{"formula": "Hf₀.₅Zr₀.₅O₂ in the monoclinic P21/c phase", "case": "in-plane lattice fixed to the polar phase's (101) plane at -1% biaxial strain, most stable orientation of this phase, one Hf₁₆Zr₁₆O₆₄ special quasirandom structure", "xc": "r2SCAN+rVV10", "remark": "the monoclinic phase is strongly distorted", "effective coordination number (ECN) of Hf": 6.0, "average first-shell bond length of Hf [Å]": 2.100, "effective coordination number (ECN) of Zr": 6.1, "average first-shell bond length of Zr [Å]": 2.119, "effective coordination number (ECN) of O": 3.1, "average first-shell bond length of O [Å]": 2.113}
{"formula": "HfO₂ in the monoclinic P21/c phase", "case": "at zero stress", "xc": "r2SCAN+rVV10", "effective coordination number (ECN) of Hf": 6.7, "average first-shell bond length of Hf [Å]": 2.126, "effective coordination number (ECN) of O": 3.5, "average first-shell bond length of O [Å]": 2.127}